Computed values

Compound  Case  Functional  Remark  Result
SiH4 on the Ni-terminated (100) surface of δ-Ni2Si (axes b < a < c) bearing 5.7 CO species per nm²  periodic surface cell of 1.05 square nanometres  rev-vdW-DF2  the layer rearranges into a higher form than its reference, and a lower one may exist; it may split as it lands  minimum bond length from adsorbed-species silicon to surface nickel 2.27 Å; minimum bond length from adsorbed-species hydrogen to surface nickel 1.56 Å; longest silicon-hydrogen bond length in the adsorbate 1.76 Å
atomic Si adsorbed on Ni/Si-terminated NiSi(111) precovered with 13.0 O per nm²  periodic surface cell of 1.16 square nanometres  rev-vdW-DF2  the surface itself rearranges; the layer rearranges into a lower form than its reference; the layer has a lower arrangement that the search missed; may include a further rebuilding of the surface  minimum bond length from adsorbed-species silicon to surface nickel 2.16 Å; minimum Si(ads)-Si(surf) bond distance 2.65 Å